Cu$_2$La$_2$O$_5$(100) in Pbam, No. 55, 5.4 Å film by HSE03 => DOS near E$_F$ (about ±0.2 eV) 0.411 states/eV per atom
Li$_4$Cs$_2$AsSb in Pmm2, No. 25 by HSE06 hybrid DFT => calculated largest spacing between adjacent energy levels near the Fermi level 1.251 eV, calculated electronic gap between occupied and empty levels 1.251 eV
PtHfGe in P31m, No. 157, neutral hafnium monovacancy, 27-atom cell, from the pure elements by PET-OMat-S (machine-learned potential) => defect formation energy 1.78 eV
YLaGe$_3$(001) in Cmcm, No. 63, 6.0 Å film by DFT (PBEsol) (remark: doubtful) => DOS near E$_F$ (about ±0.2 eV) 0.729 states/eV per atom
Rb2TeO2F4 in C2/m, (110) surface, 20.7 Å film by HSE06 hybrid DFT => surface formation energy 0.16 J/m^2
In3Ga2Al3As8 in Cm, neutral Ga-on-In antisite (site 3 of 3), 48-atom cell, from the pure elements by DFT (PBEsol) (remark: doubtful: it relaxed to a cell whose proportions differ from the given one's by over 8%) => defect formation energy -0.36 eV
D022 InPd$_3$, substitutional gallium impurity at the indium site, 1 in 8 by HSE06 hybrid DFT (remark: doubtful: the average over energy may be far from the value at the Fermi level itself, and can even change the other way) => DOS near E$_F$ (about ±0.4 eV) 0.286 states/eV per atom
CaZn2Bi2 in P-3m1, (10-11) surface, 7.0 Å film by DFT (PBEsol) => surface formation energy 0.26 J/m^2
rock-salt TaC, substitutional bismuth impurity at the tantalum site, 1 in 27 by BLYP => DOS near E$_F$ (about ±0.4 eV) 0.283 states/eV per atom
chalcopyrite MgSiP2 in I-42d, Fe substituting for Si, 1 in 10 by M06-2X => calculated largest spacing between adjacent energy levels near the Fermi level 3.982 eV, calculated electronic gap between occupied and empty levels 3.982 eV [lab value: undoped MgSiP2 (chalcopyrite, I-42d): band gap = 2.03 eV (298 K, pseudodirect, E perpendicular to c, photoconductivity)]
RuMgO$_4$, film, in (001) orientation,, about 8 Å thick ({101} on the underlying tetragonal axes) by r2SCAN meta-GGA => DOS near E$_F$ (about ±0.2 eV) 0.827 states/eV per atom
USbSe in P4/nmm by DFT (PBEsol) => DOS near E$_F$ (about ±0.2 eV) 2.054 states/eV per atom, spin polarisation near the Fermi level 86.54 %, maximum local spin moment 2.233 μB [lab value: ordered moment = 1.5 μB (ZrSiS type, for U)]
YScIrZn in F-43m, (110) surface, 9.5 Å film by r2SCAN+SOC => DOS near E$_F$ (about ±0.2 eV) 0.757 states/eV per atom
ZnCo$_2$Y$_2$ in Immm, No. 71 by r2SCAN+rVV10 => DOS near E$_F$ (about ±0.4 eV) 0.730 states/eV per atom
VMgI$_4$, neutral iodine monovacancy (next to 2 Mg and 1 V) in a sheet, 36-atom cell by DFT (PBEsol) => cell spin magnetic moment 19 μB, maximum local spin moment 2.991 μB
L21 SnPd$_2$Hf(110), 4.6 Å film by optB88-vdW => DOS near E$_F$ (about ±0.2 eV) 0.719 states/eV per atom
1T-ZrTe$_2$, substitutional sodium impurity at the zirconium site, 1 in 9 by optB88-vdW => DOS near E$_F$ (about ±0.4 eV) 0.390 states/eV per atom
Rb2KCu3As2 in R-3m, neutral Rb vacancy, 32-atom cell, from the pure elements by HSE06 hybrid DFT (remark: doubtful: it includes the strain energy of another functional's geometry) => defect formation energy 1.73 eV
Co$_4$FeMn$_5$(110) in P4/mmm, No. 123, 7.9 Å film by optPBE-vdW => net magnetization 2.33 μB/atom
YCu4Al2 in I4/mmm, (101) surface, 11.9 Å film by HSE06 hybrid DFT => DOS near E$_F$ (about ±0.2 eV) 0.263 states/eV per atom
Mg2InBi in Pmmn by HSE06 hybrid DFT (remark: doubtful: it includes the strain energy of another functional's geometry) => ΔE$_f$ -0.09 eV atom⁻¹
Ir2NiO6 in P42/mnm, (101) surface, 8.0 Å film by DFT (PBEsol) => ⟨d$_{NN}$⟩ 1.841 Å, slab thickness between the outermost nuclei 9.404 Å, minimum interatomic distance 1.691 Å
Ba3Mg2 in P4/mmm, (110) surface, 6.0 Å film by HSE06 hybrid DFT => work function Φ 2.39 eV
CaBa in R-3m, No. 166, neutral nitrogen interstitial, 32-atom cell, Ca-rich by AM05 (remark: doubtful: it includes the strain energy of another functional's geometry) => defect formation energy -2.14 eV
Sr$_2$SiF$_8$(001) in C2/m, No. 12, 4.4 Å film by HSE06 hybrid DFT => surface formation energy 0.32 J/m^2
Al$_5$Ru$_7$Nb$_2$ in P2/m, No. 10, neutral ruthenium monovacancy (site 1 of 4), 28-atom cell by SCAN (remark: doubtful: the average over energy may be far from the value at the Fermi level itself, and can even change the other way) => DOS near E$_F$ (about ±0.4 eV) 0.407 states/eV per atom
ZrNi2Si2 in I4/mmm, Ti substituting for Zr, 1 in 5 by vdW-DF => DOS near E$_F$ (about ±0.4 eV) 0.639 states/eV per atom
BiTiHf in Pnma, No. 62, neutral bismuth monovacancy, 24-atom cell by r2SCAN+SOC => DOS near E$_F$ (about ±0.4 eV) 0.841 states/eV per atom
ReNb$_8$N$_9$ in Cm, No. 8, middle pair by HSEsol (remark: doubtful: it includes the strain energy of another functional's geometry) => pair interaction energy (negative = attractive) 0.736 eV
GaIn$_3$P$_3$Sb in Amm2, No. 38 by mBEEF => m$_h$* (harmonic average over directions) 0.126 m_e
InAg$_2$BaSe$_4$(100) in I-42m, No. 121, 3.6 Å film by DFT (PBEsol) => surface formation energy 0.38 J/m^2
Au$_4$Sc$_3$ in I4/mmm, No. 139 by OFR2 (remark: doubtful: the average over energy may be far from the value at the Fermi level itself, and can even change the other way) => DOS near E$_F$ (about ±0.4 eV) 0.683 states/eV per atom